DFT results

Within RPBE on r²SCAN+rVV10 geometries, free-standing h-BN monolayer with one six-membered ring removed, plus one Zr adatom (remark: the same calculation in r2SCAN+rVV10 missed its lab check) is found to have a binding energy at the global-minimum site with respect to the free atom, positive if bound of 7.63 eV and an energy of the lowest-energy site referenced to the adatom on the pristine sheet of -7.16 eV.
one Zr atom on suspended single-layer 1H-MoS2 with a pair of neighbouring V_S in the upper face was studied in HSE06+rVV10 on r²SCAN+rVV10 geometries (remark: the same calculation in r2SCAN+rVV10 missed its lab check), where its binding energy at the global-minimum site with respect to the free atom, positive if bound equals 7.30 eV, its energy at the penetration transition state, referenced to the free atom equals -3.23 eV, its energy of the lowest-energy site referenced to the adatom on the pristine sheet equals -4.17 eV and its energy relative to an adatom on the pristine sheet at the transition state for passing through equals -0.10 eV.
single Ru atom on unsupported 1H-phase MoS2 monolayer with a pore left by removing one Mo and its full shell of six S was studied in r²SCAN+rVV10 (remark: this method missed its lab check; includes a lasting relaxation of the sheet; the empty opening is metastable), where its binding energy at the global-minimum site with respect to the free atom, positive if bound equals 6.89 eV, its adsorption energy at the most stable site relative to bulk Ru, negative if more stable than the bulk equals -0.22 eV and its energy of the lowest-energy site referenced to the adatom on the pristine sheet equals -4.04 eV.
The Zr-O pair (Zr on Cu's site and interstitial O) in Cu (space group Fm-3m) (108-site supercell, 4.14 Å apart, sharing 1 host neighbour, O beside 6 Cu) was studied in PBEsol on rescaled r²SCAN geometries (remark: not checked against measurements), where its E_bind (> 0 attractive, < 0 repulsive) equals 0.040 eV.